Compound  System  Theory  Remark  Result
the aqueous cleavage of the Si-H bond of Si(SiH3)F2-H (a cluster model of silicon) by acid hydrolysis with H3O⁺  3 further explicit waters, etchant at 1 mol/L, associative path  ωB97M-V/SMD//B3LYP-D4  this method missed its lab check; probably too high, as the hydronium must stay beside the bond  electronic energy of the reactant complex relative to the separated reactants -24.1 kJ/mol; electronic energy of the first intermediate relative to the separated reactants (adduct) -17.8 kJ/mol; electronic energy of the second transition state relative to the separated reactants (H transfer) 2.8 kJ/mol; electronic energy of the second intermediate relative to the separated reactants (adduct) 2.7 kJ/mol; electronic energy of the third transition state relative to the separated reactants (Si-H breaks and H transfer) 43.2 kJ/mol; electronic energy of the product complex relative to the separated reactants -83.5 kJ/mol
breaking of the Mo-O bond in a cluster model of MoO3, MoO2(OH)-OMoO2OH, on reaction with H2SO4 in the aqueous phase  3 extra explicit H2O, [preassociated etchant] = 1 M, via initial coordination of the entering group to the metal  ωB97M-V/SMD//B3LYP-D4  this method missed its lab check; includes the metal's uptake of water; the metal may hold too few waters; forms with a further bridge, which can be much lower, were left out  electronic energy of the reactant complex relative to the separated reactants -87.9 kJ/mol; electronic energy of the first transition state relative to the separated reactants (Mo-O forms) -74.1 kJ/mol; electronic energy of the first intermediate relative to the separated reactants (with the bond whole and a new group other than water on the metal) -100.5 kJ/mol; electronic energy of the second transition state relative to the separated reactants (H transfer) -62.4 kJ/mol; electronic energy of the second intermediate relative to the separated reactants (with the bond whole and a new group other than water on the metal) -57.0 kJ/mol; electronic energy of the third transition state relative to the separated reactants (Mo-O breaks) -57.6 kJ/mol
aqueous cleavage of the Si-C bond of SiF3-CH2NH2 (a cluster model of a low-k film, as made or after a plasma) by F⁻  3 additional explicit H₂O, etchant at 1 mol L⁻¹, associative reaction path  ωB97M-V/SMD//B3LYP-D4  this method missed its lab check  electronic energy of the reactant complex relative to the separated reactants -29.4 kJ/mol; electronic energy of the first intermediate relative to the separated reactants (adduct) -130.6 kJ/mol; electronic energy of the second transition state relative to the separated reactants (Si-F forms) -97.5 kJ/mol; electronic energy of the second intermediate relative to the separated reactants (adduct) -130.8 kJ/mol; electronic energy of the third transition state relative to the separated reactants (Si-C breaks and 3 H transfers) -10.3 kJ/mol; electronic energy of the product complex relative to the separated reactants -200.3 kJ/mol
reaction in water in which H2O2, acting with HCl, oxidizes the Ge–Si bond of GeH(SiH3)2-SiH3 (a molecular model of SiGe)  3 additional explicit water molecules, 1 M preassociated etchant, single-step oxidation  ωB97M-V/SMD//B3LYP-D4  this method missed its lab check  electronic energy of the reactant complex relative to the separated reactants -19.2 kJ/mol; electronic energy of the transition state relative to the separated reactants (Ge-O forms, Si-O forms, Ge-Si breaks, O-O breaks and 2 H transfers) 87.2 kJ/mol; electronic energy of the product complex relative to the separated reactants -465.1 kJ/mol
the aqueous oxidation of the Si-Si bond of SiH2(SiH3)-SiH3 (a cluster model of silicon) by H2O2  4 further explicit waters, etchant at 1 mol/L, multistep oxidation  ωB97M-V/SMD//B3LYP-D4  this method missed its lab check  electronic energy of the reactant complex relative to the separated reactants -19.2 kJ/mol; electronic energy of the first transition state relative to the separated reactants (Si-O forms and 2 H transfers) 52.5 kJ/mol; electronic energy of the intermediate relative to the separated reactants (with the bond whole) 44.3 kJ/mol; electronic energy of the second transition state relative to the separated reactants (Si-O forms, Si-Si breaks and O-O breaks) 67.0 kJ/mol; electronic energy of the product complex relative to the separated reactants -517.6 kJ/mol
titanium silicate model compound Si(OH)3-OTi(OH)3 undergoing Si–O cleavage by HF in aqueous medium  3 additional explicit H₂O, etchant at 1 mol L⁻¹, associative reaction path  ωB97M-V/SMD//B3LYP-D4  this method missed its lab check; includes the metal's uptake of water; the metal may hold too few waters; forms with a further bridge, which can be much lower, were left out  electronic energy of the reactant complex relative to the separated reactants -88.7 kJ/mol; electronic energy of the first transition state relative to the separated reactants (Si-F forms) -54.6 kJ/mol; electronic energy of the intermediate relative to the separated reactants (adduct) -85.9 kJ/mol; electronic energy of the second transition state relative to the separated reactants (Si-O breaks) -48.9 kJ/mol
aqueous Al(OH)2(H2O)-AsH2 + OH⁻ reaction (Al–As cleavage, AlAs cluster model)  explicit solvation by 3 extra waters, 1 molar etchant, hydrolytic mechanism  ωB97M-V/SMD//B3LYP-D4  this method missed its lab check; includes the metal's uptake of water; the metal may hold too few waters  electronic energy of the reactant complex relative to the separated reactants -145.0 kJ/mol; electronic energy of the first transition state relative to the separated reactants (Al-As breaks) -116.3 kJ/mol; electronic energy of the intermediate relative to the separated reactants (with the bond broken and no new group other than water on the metal) -129.8 kJ/mol; electronic energy of the second transition state relative to the separated reactants (H transfer) -121.9 kJ/mol; electronic energy of the product complex relative to the separated reactants -197.5 kJ/mol
Si-N bond breaking by H2O (aqueous, Si3N4 cluster model Si(OH)3-NHSi(NH2)3)  associative pathway in pure water, 3 extra explicit H2O  ωB97M-V/SMD//B3LYP-D4  this method missed its lab check  electronic energy of the reactant complex relative to the separated reactants -47.4 kJ/mol; electronic energy of the first transition state relative to the separated reactants (Si-O forms and H transfer) 6.6 kJ/mol; electronic energy of the first intermediate relative to the separated reactants (adduct) -21.9 kJ/mol; electronic energy of the second transition state relative to the separated reactants (H transfer) 30.3 kJ/mol; electronic energy of the second intermediate relative to the separated reactants (adduct) -44.8 kJ/mol; electronic energy of the third transition state relative to the separated reactants (Si-N breaks) -40.3 kJ/mol
reaction SiF3-OAl(OH)2(H2O) + HF2⁻ (aqueous Si–O cleavage, Al silicate cluster model)  3 additional explicit H₂O, etchant at 1 mol L⁻¹, associative reaction path  ωB97M-V/SMD//B3LYP-D4  this method missed its lab check; includes the metal's uptake of water; the metal may hold too few waters; forms with a further bridge, which can be much lower, were left out  electronic energy of the reactant complex relative to the separated reactants -77.7 kJ/mol; electronic energy of the first transition state relative to the separated reactants (Si-F forms) -72.7 kJ/mol; electronic energy of the first intermediate relative to the separated reactants (adduct) -101.6 kJ/mol; electronic energy of the second transition state relative to the separated reactants (2 H transfers) -89.2 kJ/mol; electronic energy of the second intermediate relative to the separated reactants (adduct) -94.2 kJ/mol; electronic energy of the third transition state relative to the separated reactants (Si-F forms and 2 H transfers) -83.5 kJ/mol
aqueous reaction HfF3-NH2 + F⁻ (Hf–N cleavage, cluster model of an oxidized Hf nitride surface)  explicit solvation by 3 further H2O, 1 mol dm⁻³ etchant, mechanism in which the metal first coordinates the new ligand  ωB97M-V/SMD//B3LYP-D4  this method missed its lab check; includes the metal's uptake of water; the metal may hold too few waters  electronic energy of the reactant complex relative to the separated reactants -220.4 kJ/mol; electronic energy of the first transition state relative to the separated reactants (Hf-F forms) -203.0 kJ/mol; electronic energy of the intermediate relative to the separated reactants (with the bond whole and a new group other than water on the metal) -263.5 kJ/mol; electronic energy of the second transition state relative to the separated reactants (Hf-N breaks) -217.9 kJ/mol; electronic energy of the product complex relative to the separated reactants -262.6 kJ/mol
reaction in water in which H2O2, acting with NH3, oxidizes the Si–Ge bond of SiH(GeH3)(OH)-GeH3 (a molecular model of SiGe)  stepwise oxidation mechanism, with 3 additional explicit waters, etchant as a preformed complex at 1 M  ωB97M-V/SMD//B3LYP-D4  this method missed its lab check  electronic energy of the reactant complex relative to the separated reactants -44.6 kJ/mol; electronic energy of the first transition state relative to the separated reactants (Si-O forms and H transfer) -15.7 kJ/mol; electronic energy of the intermediate relative to the separated reactants (adduct) -40.1 kJ/mol; electronic energy of the second transition state relative to the separated reactants (Ge-O forms, Si-Ge breaks, O-O breaks and H transfer) -19.7 kJ/mol; electronic energy of the product complex relative to the separated reactants -500.0 kJ/mol
the aqueous cleavage of the Hf-N bond of HfF3-NHHf(OH)3 (a cluster model of the oxidised surface of a nitride of Hf) by HF2⁻  3 further explicit waters, etchant at 1 mol/L, a path on which the metal first binds the new group  ωB97M-V/SMD//B3LYP-D4  this method missed its lab check; includes the metal's uptake of water; the metal may hold too few waters; forms with a further bridge, which can be much lower, were left out  electronic energy of the reactant complex relative to the separated reactants -260.4 kJ/mol; electronic energy of the first transition state relative to the separated reactants (Hf-F forms) -235.1 kJ/mol; electronic energy of the first intermediate relative to the separated reactants (with the bond whole and a new group other than water on the metal) -327.5 kJ/mol; electronic energy of the second transition state relative to the separated reactants (Hf-F forms and H transfer) -303.2 kJ/mol; electronic energy of the second intermediate relative to the separated reactants (with the bond whole and a new group other than water on the metal) -366.0 kJ/mol; electronic energy of the third transition state relative to the separated reactants (Hf-N breaks) -294.9 kJ/mol
aqueous cleavage of the Si-O bond of Si(OH)3-OC(O)CH3 (a cluster model of deposited SiO2) by F⁻  3 additional explicit H₂O, etchant at 1 mol L⁻¹, associative reaction path  ωB97M-V/SMD//B3LYP-D4  this method missed its lab check  electronic energy of the reactant complex relative to the separated reactants -67.7 kJ/mol; electronic energy of the first transition state relative to the separated reactants (Si-F forms) -51.1 kJ/mol; electronic energy of the intermediate relative to the separated reactants (adduct) -92.0 kJ/mol; electronic energy of the second transition state relative to the separated reactants (Si-O breaks) -85.6 kJ/mol; electronic energy of the product complex relative to the separated reactants -99.7 kJ/mol
OH⁻-mediated Si–N bond breaking in the Si(NH2)2(OH)-NHSiH3 cluster model of silicon nitride in water  2 additional explicit H₂O, etchant at 1 mol L⁻¹, associative reaction path  ωB97M-V/SMD//B3LYP-D4  this method missed its lab check  electronic energy of the reactant complex relative to the separated reactants -67.3 kJ/mol; electronic energy of the first transition state relative to the separated reactants (Si-O forms and H transfer) -8.1 kJ/mol; electronic energy of the intermediate relative to the separated reactants (adduct) -62.2 kJ/mol; electronic energy of the second transition state relative to the separated reactants (Si-N breaks and 2 H transfers) -15.2 kJ/mol; electronic energy of the product complex relative to the separated reactants -88.5 kJ/mol
HF attack with H3O⁺ on the Ge-Ge bond of Ge(GeH3)3-GeH3 in aqueous solution (germanium cluster model)  3 explicit H2O added, c(etchant) = 1 mol/L, etchant parts already associated, dissociative  ωB97M-V/SMD//B3LYP-D4  this method missed its lab check  electronic energy of the reactant complex relative to the separated reactants -30.9 kJ/mol; electronic energy of the first transition state relative to the separated reactants (Ge-Ge breaks and 2 H transfers) 122.1 kJ/mol; electronic energy of the intermediate relative to the separated reactants (with the bond broken and nothing in its place) 68.8 kJ/mol; electronic energy of the second transition state relative to the separated reactants (Ge-F forms and 2 H transfers) 69.8 kJ/mol; electronic energy of the product complex relative to the separated reactants -20.4 kJ/mol
the aqueous cleavage of the Ge-Se bond of GeH2(OH)-SeGeH3 (a cluster model of GeSe) by acid hydrolysis with H3O⁺  3 further explicit waters, etchant at 1 mol/L, associative path  ωB97M-V/SMD//B3LYP-D4  this method missed its lab check; probably too high, as the hydronium must stay beside the bond  electronic energy of the reactant complex relative to the separated reactants -42.5 kJ/mol; electronic energy of the first transition state relative to the separated reactants (4 H transfers) 36.5 kJ/mol; electronic energy of the first intermediate relative to the separated reactants (with the bond whole) 37.9 kJ/mol; electronic energy of the second intermediate relative to the separated reactants (adduct) 14.5 kJ/mol; electronic energy of the third transition state relative to the separated reactants (Ge-Se breaks and H transfer) 15.0 kJ/mol; electronic energy of the product complex relative to the separated reactants -6.5 kJ/mol
the aqueous cleavage of the Si-O bond of Si(OH)2F-OSi(OH)3 (a cluster model of SiO2) by H3PO4  3 further explicit waters, etchant at 1 mol/L, associative path  ωB97M-V/SMD//B3LYP-D4  this method missed its lab check  electronic energy of the reactant complex relative to the separated reactants -74.8 kJ/mol
Si–N bond scission by aqueous HF/H3PO4 in the SiN_x model cluster Si(NH2)2(OH)-NH2  reactants plus 3 explicit H2O, preformed etchant complex conc. 1 M, associative mechanism  ωB97M-V/SMD//B3LYP-D4  this method missed its lab check  electronic energy of the reactant complex relative to the separated reactants -81.7 kJ/mol; electronic energy of the first transition state relative to the separated reactants (Si-F forms and H transfer) -70.1 kJ/mol; electronic energy of the first intermediate relative to the separated reactants (adduct) -126.6 kJ/mol; electronic energy of the second intermediate relative to the separated reactants (adduct) -106.4 kJ/mol; electronic energy of the second transition state relative to the separated reactants (2 H transfers) -102.8 kJ/mol; electronic energy of the third intermediate relative to the separated reactants (adduct) -185.7 kJ/mol
the aqueous cleavage of the Si-O bond of Si(OH)3-OSn(OH)3 (a cluster model of a silicate of Sn) by OH⁻  3 further explicit waters, etchant at 1 mol/L, associative path  ωB97M-V/SMD//B3LYP-D4  this method missed its lab check; includes the metal's uptake of water; the metal may hold too few waters; forms with a further bridge, which can be much lower, were left out  electronic energy of the reactant complex relative to the separated reactants -187.6 kJ/mol; electronic energy of the first transition state relative to the separated reactants (Si-O forms and H transfer) -117.5 kJ/mol; electronic energy of the intermediate relative to the separated reactants (adduct) -152.2 kJ/mol; electronic energy of the second transition state relative to the separated reactants (Si-O breaks) -144.1 kJ/mol; electronic energy of the product complex relative to the separated reactants -175.5 kJ/mol
aqueous silicon–hydrogen bond oxidation in the SiH(SiH3)2–H cluster model of Si with HO2⁻ as the oxidant  reactants plus 6 explicit H2O, etchant conc. 1 M, multistep oxidative route  ωB97M-V/SMD//B3LYP-D4  this method missed its lab check  electronic energy of the reactant complex relative to the separated reactants -23.5 kJ/mol; electronic energy of the first transition state relative to the separated reactants (Si-O forms) -28.3 kJ/mol; electronic energy of the intermediate relative to the separated reactants (adduct) -37.7 kJ/mol; electronic energy of the second transition state relative to the separated reactants (H-O forms, Si-H breaks and O-O breaks) 38.0 kJ/mol; electronic energy of the product complex relative to the separated reactants -472.2 kJ/mol
Si-Si bond rupture of SiH(OH)-Si under attack by HF2⁻ (with NH4⁺) in aqueous solution, on an edge of a ten-atom cage of silicon with H caps, as on a (100) face (cluster model)  reactants plus 3 explicit H2O, preformed etchant complex conc. 1 M, associative mechanism  ωB97M-V/SMD//B3LYP-D4  this method missed its lab check  electronic energy of the reactant complex relative to the separated reactants -40.0 kJ/mol; electronic energy of the first transition state relative to the separated reactants (Si-F forms and 2 H transfers) -9.8 kJ/mol; electronic energy of the first intermediate relative to the separated reactants (adduct) -25.5 kJ/mol; electronic energy of the second transition state relative to the separated reactants (Si-Si breaks) 1.1 kJ/mol; electronic energy of the second intermediate relative to the separated reactants (with the bond broken and a new group on the center) -9.8 kJ/mol; electronic energy of the third transition state relative to the separated reactants (2 H transfers) 5.6 kJ/mol
the aqueous cleavage of the Sc-N bond of ScCl2(H2O)-NHSc(OH)2(H2O) (a cluster model of ScN) by HF with H3O⁺  3 further explicit waters, etchant at 1 mol/L, its parts already together, a path on which the metal first binds the new group  ωB97M-V/SMD//B3LYP-D4  this method missed its lab check; includes the metal's uptake of water; the metal may hold too few waters; forms with a further bridge, which can be much lower, were left out  electronic energy of the reactant complex relative to the separated reactants -260.2 kJ/mol; electronic energy of the first transition state relative to the separated reactants (Sc-F forms) -234.3 kJ/mol; electronic energy of the intermediate relative to the separated reactants (with the bond whole and a new group other than water on the metal) -295.6 kJ/mol; electronic energy of the product complex relative to the separated reactants -355.3 kJ/mol
HF2⁻-mediated Si–N bond breaking in the Si(OH)3-NHSiH3 cluster model of silicon nitride in water  2 additional explicit H₂O, etchant at 1 mol L⁻¹, associative reaction path  ωB97M-V/SMD//B3LYP-D4  this method missed its lab check  electronic energy of the reactant complex relative to the separated reactants -50.7 kJ/mol; electronic energy of the first transition state relative to the separated reactants (Si-F forms) -21.0 kJ/mol; electronic energy of the first intermediate relative to the separated reactants (adduct) -40.6 kJ/mol; electronic energy of the second transition state relative to the separated reactants (2 H transfers) -5.1 kJ/mol; electronic energy of the second intermediate relative to the separated reactants (adduct) -74.1 kJ/mol; electronic energy of the third transition state relative to the separated reactants (Si-N breaks) -62.7 kJ/mol
F⁻-induced Si-O bond rupture with NH4⁺ present in the Si(OH)F2-OSi(OH)3 cluster model of SiO2 in aqueous media  reactants plus 3 explicit H2O, preformed etchant complex conc. 1 M, associative mechanism  ωB97M-V/SMD//B3LYP-D4  this method missed its lab check  electronic energy of the reactant complex relative to the separated reactants -78.0 kJ/mol; electronic energy of the first transition state relative to the separated reactants (Si-F forms) -60.7 kJ/mol; electronic energy of the first intermediate relative to the separated reactants (adduct) -104.1 kJ/mol; electronic energy of the second transition state relative to the separated reactants (Si-O forms) -69.4 kJ/mol; electronic energy of the second intermediate relative to the separated reactants (adduct) -86.7 kJ/mol; electronic energy of the third transition state relative to the separated reactants (3 H transfers) -39.6 kJ/mol